Computed values

an antiparallel bilayer of SnS2 in AbC CbA stacking, at -4% biaxial strain, sites lettered from the bottom, anions in capitals
functional: optB86b-vdW
remark: not checked against measurements; sensitive to the choice of valence shells
total energy relative to the AbC AcB stacking: 67.60 meV per unit cell
d_int (distance between the layers' facing atomic planes): 3.649 angstrom